Computed values

r2SCAN+rVV10 gives orthorhombic yttrium palladium telluride Y2PdTe3 (space group Pnma, #62) a calculated band gap of 0.4 eV.

HSE06 gives orthorhombic strontium lanthanum oxide SrLa2O4 (space group Pnma, #62) a calculated band gap of 4.7 eV.